| Crystal | Symmetry | Theory | Remark | Highest Γ-point phonon frequency [cm^-1] |
|---|---|---|---|---|
| ScAlWO₆ | P312 | r2SCAN meta-GGA | without LO-TO splitting | 832 |
| MgLa₂Y | P4/mmm | DFT (PBEsol) | without LO-TO splitting | 190 |